First-principles data

ωB97M-V without VV10//ωB97X-D3(BJ) run on gaseous AlClBr2, name: dibromochloroaluminium (remark: not checked against measurements) finished: mean static electronic polarizability ⟨α⟩ = 11.8 Å3
ωB97M-V without VV10//ωB97X-D3(BJ) run on gaseous W(PF3)3, name: tris(trifluorophosphine)tungsten (remark: not checked against measurements) finished: mean static electronic polarizability ⟨α⟩ = 16.8 Å3
ωB97M-V without VV10//ωB97X-D3(BJ) run on gaseous TaCl(NH2), name: amidochlorotantalum (remark: not checked against measurements; a ground state's spin is unsure; spin-contaminated) finished: mean static electronic polarizability ⟨α⟩ = 12.2 Å3
ωB97M-V without VV10//ωB97X-D3(BJ) run on gaseous Rh(acac)3, name: tris(acetylacetonato)rhodium (remark: not checked against measurements) finished: mean static electronic polarizability ⟨α⟩ = 37.6 Å3